First-principles data

According to r2SCAN meta-GGA, monoclinic InAl2N3 in Cc, #9 has a vibrational free energy (50 K) of 86 meV/atom, a vibrational free energy (100 K) of 85 meV/atom, a vibrational free energy (200 K) of 79 meV/atom, a vibrational free energy (298 K) of 68 meV/atom, a vibrational free energy (600 K) of 2 meV/atom and a vibrational free energy (1000 K) of -139 meV/atom. According to r2SCAN+U+rVV10, CdCl2-type CoCl2 in R-3m has a vibrational free energy (50 K) of 34 meV/atom, a vibrational free energy (100 K) of 30 meV/atom, a vibrational free energy (200 K) of 14 meV/atom, a vibrational free energy (298 K) of -14 meV/atom, a vibrational free energy (600 K) of -141 meV/atom and a vibrational free energy (1000 K) of -369 meV/atom. According to r2SCAN meta-GGA, layered LiRhO2 in R-3m, #166 has a vibrational free energy (50 K) of 67 meV/atom, a vibrational free energy (100 K) of 66 meV/atom, a vibrational free energy (200 K) of 59 meV/atom, a vibrational free energy (298 K) of 45 meV/atom, a vibrational free energy (600 K) of -34 meV/atom and a vibrational free energy (1000 K) of -195 meV/atom. At the r2SCAN+rVV10 level, rhombohedral NbSeI in R3m, #160 shows a vibrational free energy (50 K) of 28 meV/atom, a vibrational free energy (100 K) of 23 meV/atom, a vibrational free energy (200 K) of 2 meV/atom, a vibrational free energy (298 K) of -31 meV/atom, a vibrational free energy (600 K) of -173 meV/atom and a vibrational free energy (1000 K) of -422 meV/atom.